Simulation summary

Experimentally, SZn (cubic, -43m, F-43m) has an electron mobility of 165 cm²/(V s) (300 K, undoped). Experimentally, unstrained SZn (cubic, F-43m) has a hole mobility of 0.001 m²/(V s) (298 K). zinc blende SZn (+0.8% equibiaxial strain in (001)) was studied in PBEsol on HSE06 bands + SOC, where its spherically averaged electron mobility μn (300 K) equals 454.1 cm²/(V s), its electron mobility μn (avg. in strained plane, T = 300 K) equals 454.2 cm²/(V s), its electron mobility perpendicular to the strained plane at 300 K equals 453.9 cm²/(V s), its μp at 300 K (isotropic average) equals 53.04 cm²/(V s), its average hole mobility in the strained plane at 300 K equals 50.11 cm²/(V s) and its out-of-plane hole mobility at 300 K (normal to the strain plane) equals 58.90 cm²/(V s). Within DFT (PBE), B6Y [Pm-3m] (at 2.5 GPa) is found to have a D(E) averaged from about 0.2 eV below to about 0.2 eV above EF of 0.119 states/eV per atom.